DFT results

CaRh3O6 in P21/m / r2SCAN meta-GGA / field gradient Vzz (Ca): -1.09 ×10²¹ V/m² / field gradient's asymmetry (Ca): 0.71 / quadrupole coupling size (Ca): 1.08 MHz / highest NQR line (Ca): 0.219 MHz
ZrPdCuZn in F-43m / r2SCAN meta-GGA / states at the Fermi level per eV per atom of its element (Zr 4d): 1.62 / states at the Fermi level per eV per atom of its element (Pd 4d): 0.28 / states at the Fermi level per eV per atom of its element (Cu 3d): 0.22 / states at the Fermi level per eV per atom of its element (Zn 3d): 0.011
Tl2HfBr4F2 in C2/m / r2SCAN+rVV10 / field gradient Vzz (Br): 13.6 ×10²¹ V/m² / field gradient's asymmetry (Br): 0.88 / quadrupole coupling size (Br): 101 MHz / highest NQR line (Br): 56.8 MHz / field gradient Vzz (F): 2.34 ×10²¹ V/m² / field gradient's asymmetry (F): 0.36
U2Ta6O19 in Cmcm / r2SCAN+U / electrons per atom (filled shells, O 2p): 4.8 / band centre from the valence band top (filled shells, O 2p): -4.47 eV
CaFe3(CO3)4 in R3 / r2SCAN+U / mean Bader charge (Ca): 1.67 e / mean Bader charge (Fe): 1.56 e / mean Bader charge (C): 2.38 e / mean Bader charge (O): -1.32 e
Ca5Pt2Ge in I4/mcm / r2SCAN meta-GGA / wavelength (dip in reflectance): 500 nm / reflectance (dip in reflectance): 44 %
Ag5Ga2Sn in Immm / r2SCAN meta-GGA / electrons per atom (filled shells, Sn 5s): 1.6 / band centre from the Fermi level (filled shells, Sn 5s): -6.67 eV / electrons per atom (filled shells, Sn 5p): 2.6 / band centre from the Fermi level (filled shells, Sn 5p): -3.75 eV
DyPdIn in P-62m / r2SCAN meta-GGA / electrons per atom (filled shells, In 5p): 2.2 / band centre from the Fermi level (filled shells, In 5p): -2.36 eV
NiHfF6 in R-3 / r2SCAN+U / mean spins with what they induce (Ni): 2 μB
SrCaPd2Al4 in Amm2 / r2SCAN meta-GGA / width of hyperbolic range: 0.00 eV / mean interband ε2 from 800 to 2500 nm: 32
Na2BaPbCl6 in R3 / r2SCAN+rVV10 / mean electron effective mass: 1.10 m_e
K3PO3S in R3c / r2SCAN shifted to the HSE06 gap / refractive index at long wavelengths: 1.64 / electronic permittivity: 2.68 / refractive index at 589 nm: 1.66 / birefringence at long wavelengths: 0.067 / birefringence at 589 nm: 0.074 / Abbe number: 40
NaFe(SeO4)2 in C2/m / r2SCAN+U / mean electron effective mass: 9.50 m_e
ErSCl in Pmmn / r2SCAN+rVV10 shifted to the HSE06 gap (remark: 4f levels left out) / onset of direct absorption at 1 per μm: 4.48 eV / calculated onset above band gap: 0.61 eV / onset of direct absorption at 10 per μm: 4.55 eV / direct absorption at 589 nm: 0.00 per μm / efficiency of an ideal solar cell 0.5 μm thick by direct absorption: 0.0 %
InGaSn2 in P4/mmm / r2SCAN meta-GGA / field gradient Vzz (Ga): 0.29 ×10²¹ V/m² / field gradient's asymmetry (Ga): 0.00 / quadrupole coupling size (Ga): 1.18 MHz / highest NQR line (Ga): 0.590 MHz / field gradient Vzz (Sn): 2.21 ×10²¹ V/m² / field gradient's asymmetry (Sn): 0.08
Hf3Co2Cu3 in P-62m / r2SCAN meta-GGA / net magnetic moment: 0.00 μB/atom
TiGa3 in Pm-3m / r2SCAN meta-GGA / absorption of a small sphere in water (400 to 700 nm): 13 μm²/μm³ / absorption of a small sphere in water (700 to 1350 nm): 6.1 μm²/μm³
Na2CeInSe4 in P2/m / r2SCAN+rVV10 / electrons per atom (filled shells, Se 4p): 4.8 / band centre from the Fermi level (filled shells, Se 4p): -2.82 eV
PdBiSb in F-43m / r2SCAN+rVV10 / formation energy: -0.23 eV/atom
Rb2Pb2BiSb in P3m1 / r2SCAN+rVV10 shifted to the HSE06 gap / calculated onset above band gap: 0.15 eV / onset of direct absorption at 10 per μm: 1.38 eV / direct absorption at 589 nm: 34 per μm / efficiency of an ideal solar cell 0.5 μm thick by direct absorption: 14.7 %
Cs2RbOCl in Cmcm / r2SCAN+rVV10 / mean electron effective mass: 0.44 m_e
CaAg2ZnIn in Imm2 / r2SCAN meta-GGA / states at the Fermi level: 0.39 per eV per atom
C10H16ClN in P21 / r2SCAN+rVV10 / nearest neighbours (H–N): 1.05 Å / nearest neighbours (C–H): 1.08 Å / nearest neighbours (C–C): 1.39 Å / nearest neighbours (H–Cl): 2.00 Å
Ca12Be17O29 in F-43m / r2SCAN meta-GGA / calculated least direct gap: 4.05 eV
ZrAu5 in P-62m / r2SCAN meta-GGA / wavelength (dip in reflectance): 440 nm / reflectance (dip in reflectance): 43 %
Zn2Ga in Cmcm / r2SCAN meta-GGA / field gradient Vzz (Ga): -6.04 ×10²¹ V/m² / field gradient's asymmetry (Ga): 0.66 / quadrupole coupling size (Ga): 25.0 MHz / highest NQR line (Ga): 13.4 MHz
Sr2AgGe in Fm-3m / r2SCAN meta-GGA / calculated band gap: 0.00 eV
LaCu2Ga2 in I4/mmm / r2SCAN meta-GGA / nearest neighbours (Cu–Cu): 2.50 Å / nearest neighbours (Cu–Ga): 2.50 Å / nearest neighbours (La–Cu): 3.22 Å
CsH3P2O7·H2O in P-1 / r2SCAN meta-GGA / hole mass (at 13° from a): 12 m_e / hole mass (at 16° from [11−1]): 19 m_e
ScFePt2 in P4/mmm / r2SCAN meta-GGA / net magnetic moment: 0.00 μB/atom
LaRhPt2Ga4 in R-3m / r2SCAN meta-GGA / volume: 17.8 Å³/atom
K2CuSbCl6 in P1 / r2SCAN+rVV10 / mean electron effective mass: 0.88 m_e